a-InGaZnO₄ at a low density of 5.53 g/cm³, O atom (bonded to 2 In and 1 Ga; to 2 In and 2 Ga without the defect; 2.53 Å from the defect) at an O vacancy (charge +2; the missing O was bonded to 1 In and 2 Ga; nearest metals In at 2.1 Å, Ga at 2.6 Å, Ga at 2.6 Å, In at 3.3 Å and Zn at 3.4 Å) | HSE06 on r2SCAN geometries (remark: such values missed their lab check; a learned potential made the glass) | nuclear quadrupole coupling constant C_Q of ¹⁷O 5.71 MHz